Calculated properties

formula	space group	system	method	remark	substitution energy [eV]
NbAsP	C2/m	Cl substituting for P, 1 in 12	PBEsol	-	0.7
GaB5As6	Cm	Ge substituting for As (site 5 of 6), 1 in 18	LDA	doubtful: it includes the strain energy of another functional's geometry	0.5
4H-SiC	P63mc	Al substituting for Si (site 1 of 2), under +1% of biaxial strain in the (0001) plane, 1 in 16	PET-OMat-S+D3(BJ) (machine-learned potential)	-	1.5
Al2WHf3C2	P3m1	P dopant on a C site (next to 3 Hf and 3 W), 1 in 8	PBEsol	-	1.0
Ti2Cl3Br3	-	Ru substituting for Ti in a sheet, 1 in 8	PET-OMat-S (machine-learned potential)	-	3.6
LiCs2Cl3	P21/m	Te dopant on a Cl site (7-fold site), 1 in 12	LDA	doubtful: it includes the strain energy of another functional's geometry	4.2
ordered MoSSe0.5Te0.5	P3m1	Sb dopant on a Se site, 1 in 4	LDA	doubtful: it includes the strain energy of another functional's geometry	1.6
AlGaNP	R3m	Se substituting for P, 1 in 7	r2SCAN+D3(BJ)	-	-0.2
ordered InP0.5Sb0.5	R3m	Sn dopant on a Sb site, 1 in 7	PBEsol	-	0.6
PbSi4Ge5	I-4m2	C dopant on a Ge site (site 1 of 3), 1 in 25	PET-OMat-S (machine-learned potential)	-	1.5
ζ′-SnAu5	-	Ga dopant on a Sn site, 1 in 4	PBEsol	doubtful	0.0
MgHg4S5	Cm	Sb substituting for Hg (site 1 of 4), 1 in 12	PET-OMat-S (machine-learned potential)	-	0.6
β-HGaO2	Pmn21	Ge dopant on a Ga site, 1 in 8	PBEsol	-	2.4
Al2GaP3	P1	Sn dopant on an Al site (site 2 of 4), 1 in 8	MACE-MPA-0 (machine-learned potential)	-	1.4
α-Ta2C	P-3m1	vanadium dopant on a Ta site, 1 in 18	PBEsol	-	0.5
AlGa5As6	P3m1	In dopant on a Ga site (site 2 of 5), 1 in 15	LDA	doubtful: it includes the strain energy of another functional's geometry	0.3
NbP	I41md	As dopant on a P site, under -2% of biaxial strain in the (001) plane, 1 in 18	PBE	doubtful	0.9
ordered Sn0.5Si0.5O2	Cmmm	Bi dopant on a Sn site, under +2% of biaxial strain in the (001) plane ({001} on the underlying tetragonal axes), 1 in 4	PBEsol	-	3.3
MgH2O2	-	Li dopant on a Mg site in a sheet, 1 in 7	PET-OMat-S+D3(BJ) (machine-learned potential)	-	4.2
SnTiS4	P3m1	Sb dopant on a Sn site, 1 in 4	PBE+D3(BJ)	doubtful	1.0
GeSi3C3Sn	P3m1	Ga dopant on a Ge site, 1 in 4	SCAN	doubtful: it includes the strain energy of another functional's geometry	-0.3
SnTaSe4	P-3m1	As dopant on a Se site (next to 3 Sn), 1 in 16	LDA	doubtful: it includes the strain energy of another functional's geometry	1.2
rock-salt AlAs	Fm-3m	Hg substituting for Al, 1 in 16	PET-OMAD-S (machine-learned potential)	-	1.2
ordered LaSe0.75S0.25	Pm-3m	Cl dopant on a S site, 1 in 4	PBE+D3	doubtful: it includes the strain energy of another functional's geometry	0.9